LDA+U run on MnRbCs2O4 [Imm2], UUD spin structure finished: total magnetic moment per atom = 0.08 μB/atom